Q: What does RPBE + transition-state theory with r2SCAN vibrations give for the Al vacancy on Al-terminated CsCl-type OsAl(111) (ideal cut, lowest-energy termination) (remark: the same calculation in r2SCAN missed its lab check on pure metals' adatoms; its lowest form is Os vacancy plus Os on Al's site; this ideal face wouldn't be stable in equilibrium; uses lower magnetic states in which it wasn't relaxed)?
A: The base-10 logarithm of the defect diffusion coefficient (cm²/s) at 300 °C is -17.8.

Q: What does DD-PBE0 on HSE06 geometries give for $\mathrm{V_{Zn}}$–$\mathrm{Li_{Zn}}$ in ZnO (charge -2, spin 1/2, about C1 symmetry, nucleus: Zn with 4 O at 1.93 to 1.99 Å, 3.48 Å from the atom with the most spin)?
A: The ⁶⁷Zn quadrupolar coupling constant C$_{Q}$ is -9.43 MHz and the Voronoi spin population of the atom is -0.001 electrons.

Task: estimate the PBEsol ΔSCF on r2SCAN+rVV10 geometries result for an I atom (bonded to Zr, and to 3 Cu of the surface; one of 2 alike) of intact adsorbed ZrI4 on adsorbate-free Cu(111) (at a coverage of 1.14/nm²) (remark: its lab check passed, but had no case like this).
Answer: I 3d5/2 XPS peak position on a Fermi-referenced binding-energy scale calibrated with one measured line 619.83 eV

Task: estimate the HSE06 ΔSCF on r2SCAN+rVV10 geometries result for an N atom (in a molecule with no bond to the surface; bonded to 2 H and C) of intact adsorbed aniline on a-SiO$_{2}$ (4.1 Si-CH$_{3}$/nm²) (at a coverage of 0.69/nm²) (remark: its lab check passed, but had no case like this; one small patch, and a learned potential made the glass).
Answer: E$_{B}$(N 1s) (adsorbate-free surface E$_{vac}$ = 0, calibrated to one experimental line) 403.63 eV

Q: What does DFT (LDA) give for wurtzite AlN alloyed with In at 16.7% of the cation sites (fully relaxed, single Al$_{40}$In$_{8}$N$_{48}$ SQS) (remark: not checked against measurements)?
A: The cell length a is 3.153 Å and the lattice parameter c is 5.073 Å.

Q: What does DLPNO-CCSD(T)/CBS//B3LYP-D4 plus ωB97M-V/SMD solvation give for the aqueous reaction H3PO4 + In(OH)2(OGa(OH)2(H2O))(H2O) → P(O)(OH)2(OGa(OH)2(H2O)) + In(OH)3(H2O) (1 mol dm⁻³ in pure water, undissociated forms, no explicit solvent) (remark: checked against only a few measurements)?
A: The reaction free energy at 25 °C is -4.3 kJ mol⁻¹.

Q: What does DFT-HSE06 give for Ca- and Nb-codoped o-ZrO$_{2}$ (Pca2₁), Ca at 3.12% and Nb at 6.25% of the cation sublattice (σ = 0, Zr$_{29}$Nb$_{2}$CaO$_{64}$ SQS (one configuration), monodomain, direction 1 = longest axis, direction 3 = +P defined from the fluorite structure) (remark: not checked against measurements)?
A: The piezoelectric coefficient e$_{33}$ is -1.43 C m⁻², the piezoelectric coefficient e$_{31}$ is -2.34 C m⁻², the piezoelectric coefficient e$_{32}$ is -1.90 C m⁻², the piezoelectric coefficient e$_{15}$ is -0.35 C m⁻² and the piezoelectric coefficient e$_{24}$ is 0.71 C m⁻².

Q: What does ωB97X-V give for the gas-phase reaction MoOCl4 + SiH(OSiH3)3 → MoH(OSi(OSiH3)3)Cl4 (second reactant: a molecular model of a hydride; surface modeled: silica) (remark: a species has a lower, rearranged form)?
A: The partial charge on the product's molybdenum atom (Hirshfeld scheme) is 0.74 e and the Hirshfeld charge of the reaction-site Si atom in the product is 0.63 e.

Q: What does r2SCAN-D4//ωB97X-D3(BJ) give for an intermediate of the gas-phase oxidative addition IrCp(CO) + SiH2Cl2 → IrH(SiHCl2)Cp(CO) (triplet, with both the old and the new bonds, off the path) (remark: not checked against measurements; strong spin-orbit coupling is left out)?
A: The enthalpy at 298 K with respect to the infinitely separated reactants is -30.7 kJ mol⁻¹.

Q: What does DFT-r2SCAN give for Al2O3 [R-3c] (corundum-type structure, in shear on (0001) along [-1100], other stresses relaxed)?
A: The true stress in shear at 1.4% strain is 2.11 GPa, the true stress in shear at 3.5% strain is 5.29 GPa, the true stress in shear at 7% strain is 10.5 GPa, the true stress in shear at 10.5% strain is 15.2 GPa, the true stress in shear at 14% strain is 19.2 GPa and the true stress in shear at 17.5% strain is 22.0 GPa.

Task: estimate the r2SCAN+rVV10 result for barium-doped HfO$_{2}$, monoclinic P21/c polymorph, 3.12% cation-site substitution, 1.56% of O sites vacant as compensation (epitaxial constraint: polar phase (001), biaxial strain +3%, orientation of lowest energy for this phase, 1 SQS, Hf$_{31}$BaO$_{63}$).
Answer: volume per cation site 35.08 Å^3 and mean biaxial stress (tension positive) 3.2 GPa

Task: estimate the DFT-r2SCAN result for an O atom (bonded to 1 In, 1 Ga and 1 Zn; 3.95 Å from the defect) at interstitial H (charge +1; as a hydroxyl; nearest metals In at 2.5 Å, Zn at 2.5 Å, In at 2.7 Å, In at 2.7 Å and Zn at 2.7 Å) in amorphous oxide with a metal composition of In:Ga:Zn = 1:1:2 (remark: such values missed their lab check; a learned potential made the glass).
Answer: NQCC C_Q for ¹⁷O 4.78 MHz and EFG asymmetry parameter η 0.55

Task: estimate the r2SCAN-D4//PBE0-D3(BJ) result for the gas-phase reaction GeH3(NiPr2) → GeH4 + iPrN=CMe2 (remark: not checked against measurements).
Answer: one-step enthalpic barrier at 298 K 277.9 kJ mol⁻¹

Task: estimate the r2SCAN+rVV10 result for wurtzite Al0.83Sc0.17N with In on 8.33% of the cation sites (stress-free, one quasi-random Al36Sc8In4N48 cell, lowest unconstrained path found for polarization reversal in 48 formula units).
Answer: transition-state volume per cation 22.94 Å^3, c/a (TS) 1.569 and computed band gap (at the transition state) 3.26 eV

Task: estimate the r2SCAN-D4//ωB97X-D3(BJ) result for gaseous Sc(OH)2⁻ (singlet, anion of: dihydroxoscandium).
Answer: S–T gap E$_{triplet}$ − E$_{singlet}$ (without ZPVE) 0.26 eV

Task: estimate the CCSD(T)//ωB97X-D3(BJ) result for the gas-phase dissociative electron attachment e⁻ + CHClBrI → CHClI⁻ + Br (remark: not checked against measurements).
Answer: thermodynamic threshold energy at 0 K 0.79 eV

Q: What does r2SCAN+rVV10 give for wurtzite AlN with 25% La on the cation sublattice, the La atoms occupying only every other basal plane (σ = 0, Al$_{36}$La$_{12}$N$_{48}$ supercell, monodomain)?
A: The piezoelectric tensor component e33 at fixed internal coordinates is -0.69 C m⁻², the internal-strain contribution to the piezoelectric constant e33 is 1.37 C m⁻² and the elastic constant C33 without internal-strain relaxation is 376 GPa.

Q: What does RPBE//rev-vdW-DF2 give for the reaction CHC* + O* → C2* + OH* on the Ru(10$\bar{1}$5) surface (remark: not checked against measurements)?
A: The reaction energy relative to isolated adsorbed species, without coadsorbate interactions is 0.39 eV.

Q: What does DFT-r2SCAN give for a Zn atom (bonded to 4 O; 3.92 Å from the defect) at interstitial H (charge +1; as a hydroxyl; nearest metals Zn at 2.3 Å, Zn at 2.5 Å, In at 2.6 Å, Zn at 2.9 Å and In at 2.9 Å) in amorphous indium-zinc oxide (1:1 In:Zn) (remark: such values missed their lab check; a learned potential made the glass)?
A: The QCC C_Q for Zn-67 is 34.2 MHz and the EFG asymmetry parameter η is 0.88.

Task: estimate the DFT-r2SCAN result for an O atom (bonded to 4 In; 3.32 Å from the defect) at interstitial H (charge +1; as a hydroxyl; nearest metals Ga at 2.5 Å, Ga at 2.6 Å, In at 2.6 Å, In at 2.7 Å and In at 2.7 Å) in amorphous InGaZnO4 (cooled at 3 K/ps) (remark: not checked against measurements; a learned potential made the glass; without the cell's charged background, about 0.2 eV higher per unit of positive charge; with the core hole its sign may differ).
Answer: O 1s binding energy shift without final-state effects, relative to the O average in the defect-free film 0.04 eV and initial-state ΔBE(O 1s) vs. the same atom without the defect 0.16 eV

Q: What does PBEsol on HSE06 geometries give for an O vacancy (charge 0; 0.4 Å into the amorphous SiO2 from the interface; nearest its centre are Si at 1.3 Å, In at 1.9 Å and O at 2.1 Å) in a stack of a-SiO$_{2}$/a-InGaZnO$_{4}$ stack (model 2) (remark: atoms' shifts narrowly missed their lab check; one small model of the interface; includes a wider rearrangement of the stack)?
A: The change in initial-state Si 2p binding energy caused by the defect at one atom 3.4 Å from its centre is 0.11 eV, the change in initial-state O 1s binding energy caused by the defect at one atom 3.5 Å from its centre is -0.56 eV, the change in initial-state Si 2p binding energy caused by the defect at one atom 3.5 Å from its centre is -0.23 eV, the change in initial-state Zn 2p binding energy caused by the defect at one atom 3.7 Å from its centre is -0.14 eV, the change in initial-state Zn 2p binding energy caused by the defect at one atom 3.8 Å from its centre is 0.10 eV and the change in initial-state In 3d binding energy caused by the defect at one atom 4.7 Å from its centre is -0.39 eV.

Task: estimate the r2SCAN+rVV10//rev-vdW-DF2 result for the reaction MoCp(CO)2(NO)* + O* → MoCp(CO)(NO)* + CO2* on Mo(110) (remark: the same calculation in rev-vdW-DF2 missed its lab check; only an estimate, as no saddle converged).
Answer: activation energy E$_{a}$ (reference: reactants adsorbed separately) 2.36 eV

Task: estimate the r2SCAN+rVV10 result for CF$_{4}$ adsorbed on OH-terminated 4H-SiC(0001), with one OH on each top Si atom (molecular adsorption, coverage 1.02 nm⁻²) (remark: not checked against measurements; an idealized termination).
Answer: adsorbate binding energy E$_{b}$ (more negative = stronger binding) -0.23 eV

Q: What does BEEF-vdW on rev-vdW-DF2 geometries give for an ordered monolayer of the carboxylic acid C9H18O2 (R-COOH → RCOO* + ½ H2, R = octyl) on bare Au(111) (5.49 molecules per nm², 2 per cell) (remark: this kind of calculation missed its lab check; such changes were mostly too negative; without the herringbone reconstruction)?
A: The coating-induced work function change is -0.75 eV.

Task: estimate the collision theory for hard spheres 5 Å across result for the gas-phase ligand exchange TaCl5 + Zn(C2H5)2 → Ta(C2H5)Cl4 + Zn(C2H5)Cl (remark: not checked against measurements; no saddle was found, and the real rate may be far lower).
Answer: log10 k$_{∞}$ at 100 °C (upper limit, k$_{∞}$ in cm³ molecule⁻¹ s⁻¹) -9.6, log10 k$_{∞}$ at 200 °C (upper limit, k$_{∞}$ in cm³ molecule⁻¹ s⁻¹) -9.6, log10 k$_{∞}$ at 300 °C (upper limit, k$_{∞}$ in cm³ molecule⁻¹ s⁻¹) -9.5 and log10 k$_{∞}$ at 400 °C (upper limit, k$_{∞}$ in cm³ molecule⁻¹ s⁻¹) -9.5

Task: estimate the transition-state theory on ωB97M-V//PBE0-D3(BJ) result for the gas-phase reaction TiHBr3 → TiBr2 + HBr (remark: not checked against measurements; the functionals disagree widely; spin-contaminated; the products need a change of spin).
Answer: log10 k∞ (s⁻¹) at 200 °C -6.5, log10 k∞ (s⁻¹) at 300 °C -2.8 and log10 k∞ (s⁻¹) at 400 °C -0.3

Task: estimate the ωB97M-V/SMD//B3LYP-D4 result for the aqueous oxidation of the Si-C bond of SiF3-CH3 (a cluster model of a low-k organosilicate) by peracetic acid (1 M etchant, +3 explicit H2O, multi-step oxidation) (remark: this method missed its lab check; probably too high, as this functional overestimates saddles with a long O-O bond).
Answer: activation free energy at 25 °C (largest rise from the reactants or any earlier minimum) 138.8 kJ mol⁻¹, log10(k$_{Eyring}$/s⁻¹) per bond at 25 °C with 1 mol/L etchant -11.5 and log k$_{2}$ (Eyring, per bond, k$_{2}$ in M⁻¹ s⁻¹, 25 °C, infinite dilution) -11.5

Q: What does B3LYP-D4/C-PCM give for the third transition state in the aqueous cleavage of the Ti-O bond of Ti(OH)3-OSi(OH)3 (a cluster model of a silicate of Ti) by H3PO4 (3 further explicit waters, etchant at 1 mol/L, a path on which the metal first binds the new group; at this point: Ti-O breaks)?
A: The d(Ti–O) for the bond to the leaving group is 2.926 Å and the unsigned wavenumber of the imaginary mode is 54 1/cm.

Task: estimate the LAK + a wind-force scattering model result for the jump of one solute Nb atom into a neighboring W vacancy in W [Im-3m] (2.74 Å jump with fractional vector 0.5, 0.5, 0.5) (remark: the same calculation in r2SCAN missed its lab check; the calculated sign isn't robust; its sign is often wrong in transition metals).
Answer: wind effective charge–resistivity product K for current along the hop direction (negative if the atom is pushed with the electrons) 12 μΩ·cm

Q: What does B3LYP-D4/C-PCM with no outer waters give for the uncharged aqueous species [Sb(C$_{3}$H$_{2}$O$_{4}$)(OH)(H$_{2}$O)] (seesaw, singlet, ligand bound by 2 carboxyl O; ligand, in any protonation state: malonate)?
A: The harmonic frequency of the highest-energy normal mode is 3810 1/cm.

Task: estimate the rev-vdW-DF2 result for H(ads) on Ir(111) predosed with Zn to 15.5 atoms per nm² (in-plane cell area 1.03 nm²) (remark: this method missed its lab check on clean surfaces).
Answer: formation energy with H$_{2}$(g) as the reference state 0.41 eV and adsorption energy relative to that on the clean surface (positive = destabilized) 0.91 eV

Q: What does ωB97M-V/SMD//B3LYP-D4 give for the aqueous oxidation of the Si-Si bond of Si(AsH2)(SiH3)(OH)-SiH3 (a cluster model of silicon with arsenic) by HO2⁻ (1 M etchant, +3 explicit H2O, multi-step oxidation) (remark: this method missed its lab check)?
A: The Gibbs free energy of the reactant complex relative to the separated reactants at 25 °C is -11.9 kJ mol⁻¹, the Gibbs energy of activation Δ‡G for TS1 measured from the isolated reactants (formation of the Si-O bond, 25 °C) is 19.0 kJ mol⁻¹, the Gibbs free energy change for forming the intermediate adduct from the separated reactants at 25 °C is -7.0 kJ mol⁻¹, the free energy of the second transition state (Si–O bond forming, Si–Si and O–O bonds breaking, hydrogen transfer) with respect to the isolated reactants at 25 °C is 17.7 kJ mol⁻¹ and the Gibbs free energy of the product complex relative to the separated reactants at 25 °C is -538.2 kJ mol⁻¹.